Rh2Zn5 (Pbam, orthorhombic) by r2SCAN → Bader volume averaged over Rh sites 17.6 Å^3, Bader volume averaged over Zn sites 13.3 Å^3
V2Rh6Ir (C2/m, monoclinic) by r2SCAN → PDOS(E_F) of vanadium 3d orbitals per eV per atom of V 1.11, PDOS(E_F) of rhodium 4d orbitals per eV per atom of Rh 0.84, PDOS(E_F) of iridium 5d orbitals per eV per atom of Ir 0.81
Cs2LiLaI6 (P-3m1, trigonal) by r²SCAN+rVV10 → basal-plane hole effective mass 1.0 m_e, hole effective mass along the c axis 1.9 m_e
Sc3NiPd (P21/m) by r2SCAN → ΔE_f -0.5 eV/atom
CuTiF6 (P-1, triclinic) by r²SCAN+U → Bader volume averaged over Cu sites 8.7 Å^3, Bader volume averaged over Ti sites 6.5 Å^3, Bader volume averaged over F sites 14.3 Å^3
HfZr2Rh (Cmcm) by r2SCAN → real part of the dielectric constant at a wavelength of 633 nm -4.6, ε_2 at 633 nm 26
AgMg(SeO3)2 (C2/m, monoclinic) by r2SCAN → ⟨q_Bader⟩(Ag) 0.97 e, ⟨q_Bader⟩(Mg) 1.78 e, ⟨q_Bader⟩(Se) 2.03 e, ⟨q_Bader⟩(O) -1.14 e
LaCu3Au2 (P6/mmm) by r2SCAN → C_abs/V of a small sphere in water (400–700 nm) 24 μm²/μm³, C_abs/V of a small sphere in water (700–1350 nm) 5.6 μm²/μm³